compound & space group & theory & bulk modulus B [GPa] \\
\hline
TbNiGa & P$\bar{6}$2m & GGA-PBE & 94 \\
Pr2Cr2Si4C & Cmmm & GGA-PBE & 127 \\